Simulation summary

Within rev-vdW-DF2, additional H adatom on Mo(110) already carrying 9.1 H atoms/nm² (slab cell with a surface area of 1.75 nm²) is found to have a shortest bond from adsorbate H to surface Mo of 1.91 Å.